Calculated properties

compound; functional; result
Ru(10-11) GB; r2SCAN; "grain-boundary energy γGB 0.571 J/m^2; excess free volume 0.0591 Å; specific grain boundary resistance 0.286 fΩ m²"
second structural variant of the Σ9(114) Mo boundary; r2SCAN; "grain-boundary energy γGB 2.40 J/m^2; excess free volume 0.0746 Å; specific grain boundary resistance 0.978 fΩ m²"
Σ5 CSL boundary in Cu with a (310) boundary plane; r²SCAN (VASP, on a learned potential's structure, cutoff ev: 450, mesh ang: 45); grain-boundary energy γGB 0.968 J/m^2